[r²SCAN, Reuss's bound at 300 K] Co5Te8 (P-3m1): r2SCAN-calculated K_Reuss at 300 K = 53.9 GPa